* NbNi7 in Fm-3m: DFT-PBEsol (remark: doubtful) magnetic moment 0.06 μB per atom
* Cd2RhAl3 in R-3m, at 10 GPa: PBEsol+DMFT largest lasting magnetic moment of any d shell in the paramagnetic regime 0.042 Bohr magnetons, highest instantaneous on-site magnetic moment of the d electrons 1.034 Bohr magnetons, QP mass enhancement 1.020
* lead magnesium lanthanum oxide (PbMgLa₂O₅) in #71: PBEsol+D3 electron effective mass 0.43 m_e
* titanium tantalum vanadium carbide (Ti₂TaV₃C₄) in #164, P = 12 GPa: DFT-HSE06 density of states within about 0.2 eV of the Fermi energy 0.297 states/eV per atom, spin polarisation in the vicinity of the Fermi level 13.05 %, largest atomic spin magnetic moment 0.894 Bohr magnetons